DFT results

Q: What does RPBE give for an C interstitial at the Σ3 (112)[1-10] symmetric tilt grain boundary of CsCl-type NiAl (solute coverage 1.24 atoms/nm²) (remark: not checked against measurements)?
A: The lowest segregation energy relative to the same kind of site in bulk NiAl (negative if bound) is -1.00 eV.